DFT results

We ran DFT-r2SCAN on an O atom (bonded to 1 In, 1 Ga and 2 Zn; 2.97 Å from the defect) at interstitial H (charge +1; as a hydroxyl; nearest metals Ga at 2.3 Å, Ga at 2.4 Å, Zn at 2.6 Å, Zn at 2.6 Å and Ga at 2.9 Å) in amorphous InGaZnO4 (a-InGaZnO4) (remark: such values missed their lab check; a learned potential made the glass) and found that its nuclear quadrupole coupling constant C_Q of ¹⁷O is -2.46 MHz and its EFG tensor asymmetry is 0.70.